Calculated properties

amorphous InGaZnO$_4$ with a low mass density of 5.24 g cm⁻³, Zn atom (bonded to 3 O at 1.83 to 1.93 Å), non-defective cell, melt-quench realization 6 / r2SCAN (remark: such values missed their lab check; a learned potential made the glass) / ⁶⁷Zn NQCC (C_Q): 53.2 MHz / EFG tensor asymmetry: 0.42